DFT results

Calculations on aluminum on the zirconium site adjacent to nitrogen on the oxygen site in baddeleyite (ZrO₂) (charge +3, spin 1/2, on the O site with 3 Zr at a mean 2.09 Å, about C1 symmetry, nucleus: Zr with 7 O at 2.03 to 2.40 Å, 3.38 Å from the atom with the most spin) with PBEsol on HSE06 geometries yield a quadrupole coupling eQVzz/h of ⁹¹Zr of -40.0 MHz and a net spin on the atom (in its Voronoi cell) of 0.007 electrons.